Relaxed structures from a DFT study of the reaction AlH3(N(CH3)3)* → AlH2(N(CH3)3)* + H* on Mo(110) precovered with 3.6 N(CH3)2 per nm²

They can include metastable forms and reference structures, such as a clean host or a free molecule. Learned potentials proposed many of the starting structures, and made any amorphous part.

A slab (C8H24Mo64N4), relaxed in rev-vdW-DF2 with the first 32 atoms held:
100
Lattice="10.9074 0 0 -3.6358 10.2836 0 0 0 25" pbc="T T F"
Mo 0 0 6
Mo 2.727 0 6
Mo 5.454 0 6
Mo 8.181 0 6
Mo -0.909 2.571 6
Mo 1.818 2.571 6
Mo 4.545 2.571 6
Mo 7.272 2.571 6
Mo -1.818 5.142 6
Mo 0.909 5.142 6
Mo 3.636 5.142 6
Mo 6.363 5.142 6
Mo -2.727 7.713 6
Mo 0 7.713 6
Mo 2.727 7.713 6
Mo 5.454 7.713 6
Mo 0.909 1.285 8.226
Mo 3.636 1.285 8.226
Mo 6.363 1.285 8.226
Mo 9.089 1.285 8.226
Mo 0 3.856 8.226
Mo 2.727 3.856 8.226
Mo 5.454 3.856 8.226
Mo 8.181 3.856 8.226
Mo -0.909 6.427 8.226
Mo 1.818 6.427 8.226
Mo 4.545 6.427 8.226
Mo 7.272 6.427 8.226
Mo -1.818 8.998 8.226
Mo 0.909 8.998 8.226
Mo 3.636 8.998 8.226
Mo 6.363 8.998 8.226
Mo 6.339 5.147 10.434
Mo 2.75 7.707 10.44
Mo 5.474 7.707 10.44
Mo 0.001 0.006 10.452
Mo 5.44 0.014 10.474
Mo 8.177 0.023 10.457
Mo 1.83 2.555 10.456
Mo 4.551 2.554 10.464
Mo 7.284 2.568 10.455
Mo 9.998 2.563 10.456
Mo 0.875 5.171 10.489
Mo 3.605 5.176 10.47
Mo 9.079 5.161 10.489
Mo -2.703 7.686 10.476
Mo 0.033 7.672 10.51
Mo -0.917 10.279 10.454
Mo 2.736 3.83 12.535
Mo 5.451 3.887 12.534
Mo 3.639 9.006 12.542
Mo 6.372 9.04 12.545
Mo 0.946 1.279 12.588
Mo 9.064 1.288 12.613
Mo -0.009 3.836 12.564
Mo 8.169 3.823 12.554
Mo -1.8 9.021 12.562
Mo 0.909 8.953 12.554
Mo 6.362 1.225 12.692
Mo 3.654 1.355 12.716
Mo 4.561 6.399 12.665
Mo 7.252 6.487 12.662
Mo -0.963 6.393 12.926
Mo 1.812 6.449 12.921
N 5.041 1.338 14.452
H 0.771 3.843 14.531
N 8.318 6.523 14.537
N 3.448 6.647 14.506
N 0.421 6.003 14.585
H 5.3 3.457 14.733
H 3.524 8.824 14.665
H -2.424 8.65 14.842
H 1.299 9.524 14.81
H 8.245 4.417 14.928
H 3.359 4.596 15.049
C 0.446 4.674 15.218
C 5.169 2.518 15.312
C 8.107 7.737 15.347
C 3.688 7.888 15.252
H 0.074 7.965 15.316
C 4.949 0.195 15.368
C 8.038 5.386 15.426
C 3.634 5.567 15.486
H 7.031 7.906 15.548
H 4.725 7.926 15.634
H -0.521 4.409 15.67
H 6.976 5.383 15.738
C 0.316 6.965 15.694
H 4.69 5.508 15.82
H 4.27 2.66 15.944
H 5.824 0.155 16.048
H 4.027 0.252 15.98
H 6.057 2.426 15.97
H 1.214 4.622 16.011
H 2.999 7.989 16.114
H 8.654 5.425 16.346
H 1.26 7.011 16.265
H -2.283 7.668 16.323
H 3.017 5.744 16.389
H -0.472 6.658 16.403
